First-principles data

Q: What does ωB97M-V/SMD//B3LYP-D4 give for the aqueous cleavage of the Si-O bond of Si(OH)3-OSn(OH)3 (a cluster model of a silicate of Sn) by HF2⁻ (3 further explicit waters, etchant at 1 mol/L, associative path) (remark: this method missed its lab check; includes the metal's uptake of water; the metal may hold too few waters; forms with a further bridge, which can be much lower, were left out)?
A: The E$_{el}$(reactant complex) − E$_{el}$(separated reactants) is -140.8 kJ/mol, the electronic energy of TS1 (Si–F bond formation) relative to the isolated reactants is -95.2 kJ/mol, the first-intermediate (adduct) electronic energy relative to the free reactants is -109.9 kJ/mol, the ΔE(TS2, H transfer) relative to separated reactants is -106.7 kJ/mol, the electronic energy of the adduct intermediate IM2 with respect to the separated reactants is -110.7 kJ/mol and the ΔE(TS3) vs. separated reactants (3 H transfers) is -79.3 kJ/mol.

Task: estimate the LAK ΔSCF on r2SCAN geometries result for a Ga atom (neighbours O at 1.87, 1.88, 2.02, 2.03 and 2.09 Å; nearest metal In at 3.03 Å; 2.71 Å from the defect) at interstitial H (charge +1; as a hydroxyl; nearest metals In at 2.5 Å, In at 2.7 Å, In at 2.7 Å, Ga at 2.7 Å and Ga at 2.8 Å) in amorphous InGaZnO$_{4}$ (a-InGaZnO$_{4}$) (remark: not checked against measurements; a learned potential made the glass; without the cell's charged background, about 0.2 eV higher per unit of positive charge).
Answer: core-electron binding energy shift ΔCEBE of Ga 2p from the Ga mean in the defect-free film 0.52 eV

Q: What does HSE06 hybrid DFT give for interstitial H in non-crystalline In-Zn oxide of metal ratio In:Zn = 2:1 (averaged over sites, Fermi level at E$_{C}$, chemical potential from ½H$_{2}$) (remark: a learned potential made the glass; not checked against measurements)?
A: The charged-state formation energy (q = +1) is -1.26 eV.

Q: What does ωB97M-V/SMD//B3LYP-D4 give for the transition state in the aqueous oxidation of the Ge-H bond of GeH3-H by H2O2 (3 further explicit waters, etchant at 1 mol/L, one-step oxidation; at this point: Ge-O forms, H-O forms, Ge-H breaks, O-O breaks and 4 H transfers) (remark: probably too high, as this functional overestimates saddles with a long O-O bond)?
A: The Wiberg bond order (WBO) of the germanium–hydrogen bond to the leaving group is 0.56, the intrinsic atomic orbital (IAO) charge on the Ge center is 0.49 e, the IAO charge on the leaving H is 0.06 e and the bond order (Wiberg) of the nascent Ge–O bond is 0.14.